DFT results

The band of the antisymmetric Si-C stretch of CH3 bonded to Si (mixed with the rock of CH3 bonded to Si; one mode per cell) at the reacting site after the step O-H* + SiMe3(NMe2) → O-SiMe3* + HNMe2 on hydroxylated wurtzite ZnO(0001) surface at a bridging OH coverage of 5.6 nm⁻² (1.1 nm² cell) was studied in DFT (PBEsol) (remark: such values missed their lab check in r2SCAN+rVV10; the slab has an unscreened polarization field; the product may have lower forms), where its harmonic frequency ω equals 647 cm-1.
Within HSE06 on r2SCAN geometries, an In atom (neighbours O at 2.10, 2.11 and 2.11 Å; nearest metal Zn at 2.74 Å; 2.06 Å from the defect) with the most spin in its sphere at an O vacancy holding one H (charge 0; as H on metal; the missing O was bonded to 2 In, 1 Ga and 1 Zn; nearest metals Zn at 1.6 Å, In at 2.1 Å, In at 2.7 Å, Ga at 3.2 Å and Zn at 3.5 Å) in low-density a-InGaZnO4 (ρ = 5.53 g/cm³) (remark: not checked against measurements; a learned potential made the glass; this method's Ga and In couplings were 30 to 70% too small in two measured radicals; the isotropic part lacks core polarization; this form is never the stable one in HSE06) is found to have a ¹¹⁵In Fermi contact hyperfine coupling of 5264 MHz, a ¹¹⁵In hyperfine interaction along the principal axis of weakest coupling of 5157 MHz, a ¹¹⁵In HFCC (intermediate-magnitude principal component) of 5160 MHz and a ¹¹⁵In HFCC (largest-magnitude principal component) of 5474 MHz.
Diffusion of interstitial In in TiSi2 (Fddd) (axes a < b < c) was studied in DFT (r2SCAN), where its Bader charge on In in the most stable configuration equals -0.04 e, its magnetic moment of In in the lowest-energy state equals 0.0 μ_B, its relaxation volume in the lowest-energy state equals 28.2 Å3, its nearest indium-silicon separation in the lowest-energy state equals 2.63 Å and its nearest indium-titanium separation in the lowest-energy state equals 2.70 Å.
Ti at an interstitial site (Ti_i) in diamond cubic Si (charge +2, spin 1, about C3v symmetry, nucleus: Ti with 10 Si at 2.48 to 2.81 Å, part of the defect and with the most spin) was studied in hybrid DFT (HSE06) (remark: transition-metal guests' couplings missed their lab check; much of the isotropic part may be the PAW potential's error; the orbital term is left out, and may be large), where its A_iso(⁴⁷Ti) equals 17.5 MHz.
Within DFT (PBEsol), nitrogen at the coincidence-lattice interface between the (110) face of Mo and the (0001) face of Ti (one solute atom per 1.05 nm², matched at 15:14 surface cells, rotated by 0.4°, Ti strained by 1.4% and -0.6%) (remark: the same calculation in r2SCAN missed its lab check; an idealized interface, with no sites tried inside the Ti; the partner has distorted) is found to have a Rice-Wang change in work of separation per solute atom, solute on the Ti fracture surface (negative if embrittling) of 0.18 eV.
Within PBEsol on HSE06 geometries, a Co dopant on a Si site (CoSi) in 4H-SiC (P63mc) (4H polytype, charge -2, spin 3/2, on the hexagonal site of Si, about C3v symmetry, nucleus: Si with 4 C at 1.82 to 1.91 Å, 3.07 Å from the atom with the most spin, mean of 3 alike) is found to have a N↑ − N↓ in the atom's Voronoi cell of 0.015 electrons.
Ga single atom on pristine 1T-phase TiS2 monolayer, free-standing was studied in HSE06+rVV10 on r2SCAN+rVV10 geometries (remark: not checked against measurements), where its energy barrier for passing through the monolayer from the landing site equals 3.20 eV.
A Zn atom (neighbours O at 1.89, 1.90, 1.98 and 2.37 Å; nearest metal Zn at 2.81 Å; 2.37 Å from the defect) at interstitial H (charge +1; as a hydroxyl; nearest metals Zn at 2.4 Å, Zn at 2.6 Å, In at 2.6 Å, In at 2.8 Å and In at 3.0 Å) in amorphous In-Zn-O with In:Zn = 1:1 was studied in DFT (r2SCAN) (remark: such values missed their lab check; a learned potential made the glass), where its C_Q (e²qQ/h) of ⁶⁷Zn equals 39.1 MHz and its quadrupolar asymmetry parameter ηQ equals 0.43.
An O atom (bonded to 3 Ga; 2.79 Å from the defect) at an O vacancy (charge 0; the missing O was bonded to 3 Ga; nearest metals Ga at 1.4 Å, Ga at 1.6 Å, Ga at 2.1 Å, Ga at 2.8 Å and Ga at 3.4 Å) in amorphous indium gallium zinc oxide with an atomic ratio of In:Ga:Zn = 1:4:1 was studied in DFT (r2SCAN) (remark: not checked against measurements; a learned potential made the glass; with the core hole its sign may differ), where its O 1s XPS binding energy shift (initial-state approximation) referenced to the mean of all O sites in the defect-free film equals 0.00 eV and its initial-state O 1s core-level binding energy shift relative to the same atom in the defect-free structure equals -0.23 eV.
a free-standing HfO2 slab (parent phase: monoclinic P21/c, orientation: (011), cation layers: 8) (with 1 HF taken up on each face per 37 Å² cell) was studied in r2SCAN+rVV10 (remark: not checked against measurements), where its d_1,2 (cation layers numbered from the surface, mean of both surfaces) equals 1.400 Å, its d_2,3 (cation layers numbered from the surface, mean of both surfaces) equals 2.200 Å, its d_3,4 (cation layers numbered from the surface, mean of both surfaces) equals 1.503 Å and its d_4,5 (cation layers numbered from the surface, mean of both surfaces) equals 2.160 Å.
Within ωB97M-V//ωB97X-D3(BJ), the gas-phase dissociation TaCl5(SMe2)⁻ → TaCl4(SMe2) + Cl⁻ (remark: not checked against measurements) is found to have a ΔE_diss(0 K) of 2.42 eV.
the second transition state in the aqueous cleavage of the Si-Si bond of Si(OH)2-Si on an edge of a ten-atom cage cut from silicon and capped with H, as on a (100) face (a cluster model of silicon) by F⁻ (3 further explicit waters, etchant at 1 mol/L, associative path; at this point: Si-Si breaks) was studied in ωB97M-V/SMD//B3LYP-D4, where its Si(central)–Si(leaving) Wiberg index equals 0.32, its IAO charge on the central Si atom equals 1.50 e and its IAO charge on the leaving Si equals -0.36 e.
Within RPBE//rev-vdW-DF2, adsorbed SiN on Al/Sc-terminated Al3Sc(111) (remark: the same calculation in rev-vdW-DF2 missed its lab check) is found to have a formation energy relative to NH3(g), SiH4(g) and H2(g) of 0.08 eV.
Within optB86b-vdW on r2SCAN geometries, a Pt dopant on a Mo site (PtMo) in MoSi2 (I4/mmm) (rich limits set by the pure elements or spontaneous vacancies, ignoring other compounds) (remark: not checked against measurements; may not be converged with the cell's size) is found to have a defect formation energy of dissolved Pt, Mo-rich chemical potentials, bulk Pt reference of 1.95 eV and a defect formation energy of dissolved Pt, Si-rich chemical potentials, bulk Pt reference of 0.57 eV.
the reaction of the HF2⁻ anion with SiF3–OSi(OH)F2 (model compound for SiO2) that cleaves the Si–O linkage in water (3 further explicit waters, etchant at 1 mol/L, an alternative to the lowest path found, associative path) was studied in ωB97M-V/C-PCM//B3LYP-D4 (remark: this method missed its lab check; rough, as a constrained structure stands in for a saddle), where its overall free-energy barrier ΔG‡ (25 °C, largest climb from the reactants or any earlier minimum) equals 38.6 kJ mol⁻¹.
BBr* dissociation to B* and Br* on the Mo(110) surface was studied in rev-vdW-DF2, where its breaking B-Br bond distance at the TS equals 2.24 Å, its modulus of the imaginary harmonic frequency of the transition structure on a rigid slab equals 71 cm-1, its Bader charge on the adsorbate in the transition state (net) equals -0.89 e and its change in forward activation energy on including zero-point energy equals -0.01 eV.
the reaction Ru(C6H6)(chd)* + O* → Ru(chd)* + cyclo[CH(O)CHCHCHCHCH]* on Ru(10-15) (chd: 1,3-cyclohexadiene) was studied in RPBE//rev-vdW-DF2 (remark: this method puts whole depositions too far uphill), where its ΔE_rxn (species adsorbed separately) equals -0.72 eV.
the aqueous-phase Ge–Ge cleavage reaction of GeF3-GeH3 (a cluster model for Ge) with F⁻ (3 further explicit waters, etchant at 1 mol/L, associative path) was studied in ωB97M-V/SMD//B3LYP-D4 (remark: this method missed its lab check; the change with temperature is unreliable; ωB97M-V's barriers for Ge and SiGe are far above those from measured etch rates), where its overall free-energy barrier ΔG‡ (80 °C, largest climb from the reactants or any earlier minimum) equals 148.0 kJ mol⁻¹ and its log10(k_Eyring/s⁻¹) per bond at 80 °C with 1 mol/L etchant equals -9.0.
Zr in place of Hf at the 180° domain wall on (100) in polar orthorhombic (Pca21) HfO2 (with the tetragonal pattern kept and the polar layers in register, charge 0, defect at (0.5, 0, 0.5) of the non-polar parent's cell, one defect per 51 Å² of wall) was studied in PBEsol on r2SCAN+rVV10 geometries (remark: not checked against measurements; the fixed cell favours places midway through a step), where its binding energy of the defect to the domain wall, positive for attraction equals 0.003 eV.
A Cl atom (bonded to 3 Rh of the surface) of the adsorbed product of the step HfCl4 → HfCl3* + Cl* on clean (111) surface of rhodium (coverage 1.01 per nm²) was studied in r2SCAN on r2SCAN+rVV10 geometries (remark: the product may have lower forms), where its initial-state Bader charge of Cl (no core hole) equals -0.39 e, its final-state partial charge on Cl from Bader analysis, including the charge of the core hole equals 0.00 e and its screening electrons gained by the adsorbate with the core hole (Bader count, which overstates charge transfer) equals 0.66.
Tricarbonyl(trimethylenemethane)ruthenium adsorbed on a full inhibitor layer of pivalic acid (bound by tBuCOOH + OH* → C5H9O2* + H2O; 2.8 per nm²), less one molecule per cell, on a-SiO2 with an OH site density of 4.1 sites/nm² (1.45 nm² cell, gas at 10 Pa) was studied in transition-state theory on rev-vdW-DF2//r2SCAN+rVV10 (remark: not checked against measurements; one patch of a glass that a learned potential made; the slab has a lower form; with estimated vibrations), where its log10 θeq of the intact molecule at 250 °C, neglecting reactions equals -8.3.
Within DFT (r2SCAN), an extra Mo atom in amorphous GeO2 (charge 0, mean over cells' lowest sites) (remark: not checked against measurements; a learned potential made the glass) is found to have an E_sol vs. bulk Mo of 0.23 eV and a formation energy with μ_Mo set to the energy of an isolated Mo atom of -5.39 eV.
Within scalar-relativistic ωB97M-V, a free pair of neutral magnesium and potassium atoms (lowest electronic state found, relative to the separate atoms) (remark: not checked against measurements) is found to have an interaction energy ΔE_int at 1.5 Å of 13.43 eV, an interaction energy ΔE_int at 1.6 Å of 10.07 eV, an interaction energy ΔE_int at 1.8 Å of 6.116 eV, an interaction energy ΔE_int at 2 Å of 4.010 eV, an interaction energy ΔE_int at 2.2 Å of 2.684 eV and an interaction energy ΔE_int at 2.4 Å of 1.733 eV.
Ti replacing Ir at the coherent twin interface with (111) twin plane in Ir (Fm-3m) was studied in DFT (r2SCAN) (remark: this method missed its lab check; the reference site may not be converged), where its change in fault energy per 1% of sites, estimated for a dilute random solid solution equals -10.3 mJ/m².
A Ba dopant on a Mg site (BaMg) in rock-salt MgO (neutral) was studied in DFT (r2SCAN), where its distance of the barium atom from its nominal lattice position equals 0.00 Å.
Within DD-RSH-CAM, an Al dopant on a Zr site (AlZr) in ZrHfO4 (Cmmm) (remark: this method missed its lab check) is found to have a trap level Et − Ev (3+/2+) of 1.25 eV, a trap depth Ec − Et (3+/2+) of 5.20 eV, a trap level Et − Ev (2+/0) of 1.49 eV, a trap depth Ec − Et (2+/0) of 4.96 eV, a trap level Et − Ev (0/-) of 1.74 eV and a trap depth Ec − Et (0/-) of 4.71 eV.
P42/nmc-phase HfO2 whose cation sites are 6.25% Ca and whose O sites are 3.12% vacant, the vacancies compensating the dopant (clamped to the polar phase's (111) plane at 0% biaxial strain, in its own lowest orientation, one quasi-random Hf30Ca2O62 cell) was studied in DFT (PBEsol) (remark: not checked against measurements; the tetragonal cell is distorted, and is tetragonal only on average), where its average ion-clamped dielectric constant ε∞ equals 5.01.
Within ωB97M-V//ωB97X-D3(BJ), the gas-phase dissociation BMe2(OAc)⁻ → BMe2 + OAc⁻ (remark: not checked against measurements; the ion is at best metastable; a dipole-bound anion wouldn't show in this basis) is found to have a ΔE_diss(0 K) of 2.24 eV.
Within DFT-LDA, monoclinic ZrO2 of space group P21/c doped with La (6.25% of cation sites) and Si (3.12% of cation sites), compensated by vacancies on 1.56% of O sites (stress-free, one quasi-random Zr29La2SiO63 cell) (remark: not checked against measurements) is found to have a smallest of the three pseudocubic lattice parameters of 5.137 Å, an intermediate pseudo-cubic cell parameter of 5.199 Å and a longest pseudocubic lattice parameter of 5.276 Å.
Within transition-state theory on CCSD(T)//PBE0-D3(BJ), the gas-phase reaction Ta(vinyl)F4 → TaHF4 + C2H2 (remark: not checked against measurements) is found to have a log10 of the HPL rate constant k∞ in s⁻¹ at 200 °C of -9.1, a log10 of the HPL rate constant k∞ in s⁻¹ at 300 °C of -5.2 and a log10 of the HPL rate constant k∞ in s⁻¹ at 400 °C of -2.4.
Within ωB97M-V without VV10//ωB97X-D3(BJ), gaseous WCl5(NH2) (name: amidopentachlorotungsten) (remark: not checked against measurements) is found to have a mean static electronic polarizability volume α′ of 20.4 Å3.
An In atom (neighbours O at 2.10, 2.16, 2.16, 2.27 and 2.36 Å; H at 1.84 Å; nearest metal Ga at 2.85 Å; 1.84 Å from the defect) at an O vacancy holding two H (charge 0; as two H on metals; the missing O was bonded to 3 In and 1 Zn; nearest metals Zn at 2.1 Å, In at 2.2 Å, In at 2.3 Å, In at 2.5 Å and Zn at 3.1 Å) in amorphous In-Ga-Zn oxide (In:Ga:Zn = 4:2:3) was studied in HSE06 on r2SCAN geometries (remark: such values missed their lab check, which had only other elements; a learned potential made the glass), where its ¹¹⁵In quadrupolar coupling constant C_Q equals -271 MHz and its quadrupolar asymmetry parameter ηQ equals 0.88.